Calculated properties

Task: estimate the DFT (PBEsol) result for Ge_Si (next to 4 Ni, 2 Rh and 4 Si) in rhodium nickel silicide (RhNiSi2) (space group P4mm) (1 in 16).
Answer: substitution energy E_sub 0.61 eV

Q: What does r2SCAN-L give for Vac_C[0] (site 4 of 6) in VSiC2 (space group P3m1) (48-atom cell, from the pure elements) (remark: doubtful: it includes the strain energy of another functional's geometry)?
A: The E_f is 2.38 eV.

Task: estimate the DFT (PBEsol) result for Sn_V in cesium vanadium chloride (CsVCl6) (space group F-43m) (1 in 4) (remark: doubtful).
Answer: total magnetization of the cell 0.499 Bohr magnetons and largest local magnetic moment (spin contribution) 0.040 Bohr magnetons

Task: estimate the HSE06 hybrid DFT result for V_Si[0] (site 5 of 5) in ordered Ge0.25Si0.75 (space group P-4m2) (48-atom cell).
Answer: theoretical E_LUMO − E_HOMO 0.000 eV

Task: estimate the DFT (PBEsol) result for ordered MgGeS1.5Te1.5 (space group Cm).
Answer: atomic volume 24.4 A^3/atom

Task: estimate the WC result for a (100)-oriented surface of Ca-Ir-Sn compound CaIrSn (space group P4/nmm) (11.0 Å film).
Answer: near-Fermi-level density of states (DOS, window half-width ≈ 0.2 eV) 0.587 states/eV per atom

Q: What does r2SCAN meta-GGA give for indium germanide (InGe) (space group P4/mmm)?
A: The atomic volume is 22.4 A^3/atom.

Q: What does r2SCAN+SOC give for a (100)-oriented surface of Zn-In compound Zn2In3 (space group P4/mbm) (14.4 Å film)?
A: The workfunction is 4.16 eV.

Task: estimate the DFT (PBEsol) result for a freestanding sheet of copper(III) fluoride (remark: doubtful).
Answer: workfunction 8.88 eV

Task: estimate the r2SCAN meta-GGA result for a (110)-oriented surface of Mg-Zr-Ru-Rh compound MgZrRuRh (space group F-43m) (6.7 Å film).
Answer: surface energy γ 2.02 J/m^2

Q: What does SG4 give for Sc_Y in Mg-Y-Cu compound Mg3Y2Cu (space group R-3m) (1 in 8)?
A: The near-Fermi-level density of states (DOS, window half-width ≈ 0.4 eV) is 0.974 states/eV per atom.

Task: estimate the vdW-DF-C09 result for the (10-10) surface of Mg3Ir2PtIn3 (space group P-62m) (13.2 Å film).
Answer: workfunction 3.91 eV

Q: What does HISS give for a (100)-oriented surface of Ca-La-Au compound Ca2LaAu2 (space group P4/mbm) (11.8 Å film)?
A: The workfunction is 2.98 eV.

Q: What does PBEsol+U give for the (101) surface of CaCoF4 (space group I41/a) (9.4 Å film)?
A: The IP is 4.79 eV.

Task: estimate the SOGGA11 result for H_i[0] in lanthanum ruthenium rhodium arsenide (LaRuRhAs2) (space group I-4m2) (25-atom cell).
Answer: near-Fermi-level density of states (DOS, window half-width ≈ 0.4 eV) 0.561 states/eV per atom

Task: estimate the r2SCAN meta-GGA result for Li4Zn2SiGeS8 (space group C2) (remark: doubtful: it includes the strain energy of another functional's geometry).
Answer: heat of formation -1.12 eV atom⁻¹

Q: What does HSE03 give for Pb_Ga in Y-Sc-Cu-Ga compound YScCu2Ga2 (space group P-3m1) (1 in 12)?
A: The near-Fermi-level density of states (DOS, window half-width ≈ 0.4 eV) is 0.421 states/eV per atom.

Q: What does DFT (PBEsol) give for the Nb-W-Mo compound Nb4W2Mo3 (space group P-3m1)?
A: The heat of formation is -0.09 eV atom⁻¹.

Task: estimate the r2SCAN meta-GGA result for Y2Ta3NbGe4 (space group C222).
Answer: near-Fermi-level density of states (DOS, window half-width ≈ 0.4 eV) 0.294 states/eV per atom and alloy formation enthalpy from the I4/mmm parent compounds YTa2Ge2 and YNb2Ge2 0.269 meV/atom

Q: What does r2SCAN+SOC give for a neutral Ir vacancy (site 2 of 2) in Ir3B2 (space group Fdd2) (30-atom cell)?
A: The near-Fermi-level density of states (DOS, window half-width ≈ 0.4 eV) is 0.526 states/eV per atom.

Task: estimate the DFT (PBEsol) result for a (11-20)-oriented surface of cobalt aluminide (space group P3m1) (4.0 Å film).
Answer: net magnetization 0.59 μB/atom

Task: estimate the DFT (PBEsol) result for Li2Si3GeAs6 (space group P1).
Answer: atomic volume 21.7 A^3/atom

Task: estimate the HSE06 hybrid DFT result for the Ti-Co-Ni compound Ti2Co3Ni (space group R-3m) (remark: doubtful: the cells may be in different spin or electronic states, so their differences needn't come from the stated change).
Answer: near-Fermi-level density of states (DOS, window half-width ≈ 0.4 eV) 0.887 states/eV per atom

Task: estimate the mBEEF result for the (010) surface of Li3TaO4 (space group C2/m) (6.1 Å film).
Answer: IP 7.29 eV

Task: estimate the TM result for vacancy-ordered double perovskite K2RuBr6.
Answer: near-Fermi-level density of states (DOS, window half-width ≈ 0.4 eV) 0.424 states/eV per atom, spin polarization ratio near the Fermi energy -93.24 % and largest local magnetic moment (spin contribution) 1.403 Bohr magnetons

Q: What does HSE06 hybrid DFT give for a (100)-oriented surface of BaLaNiRuO6 (space group I-4) (5.5 Å film) (remark: doubtful: the run may have ended in a false, metastable or unconverged electronic or spin state)?
A: The E_vac − E_CBM is 3.63 eV.

Q: What does r2SCAN meta-GGA give for the Co-Ni-Cu compound CoNiCu3 (space group Imm2)?
A: The atomic volume is 11.2 A^3/atom.

Q: What does r2SCAN meta-GGA give for Ga_Cd in cesium cadmium hydride (Cs3CdH5) (space group I4/mcm) (1 in 4)?
A: The cell parameter a is 8.373 angstrom, the cell parameter along the c axis is 12.72 angstrom, the doped-site bond distance d_avg, averaged over the 4 nearest neighbours is 1.602 angstrom and the relative change in volume per atom is 0.042 %.

Q: What does DFT-LDA give for a (10-10)-oriented surface of Ba-Mg compound BaMg2 (space group P63/mmc) (5.7 Å film) (remark: doubtful: it includes the strain energy of another functional's geometry)?
A: The surface energy γ is 0.73 J/m^2.

Q: What does rev-vdW-DF2 give for a (100)-oriented surface of cadmium tin sulfide (Cd4SnS5) (space group I4/mmm) (7.7 Å film)?
A: The IP is 5.15 eV.

Q: What does r2SCAN+D3(BJ)+SOC give for In_Ga[0] (site 2 of 3) in indium gallium arsenide (InGa2As3) (space group P-4m2) (24-atom cell, from the pure elements) (remark: doubtful: it includes the strain energy of another functional's geometry)?
A: The E_f is 0.16 eV.

Task: estimate the PBEsol+D3(BJ) result for B2NP (space group Pmc21).
Answer: average electron effective mass 0.37 m_e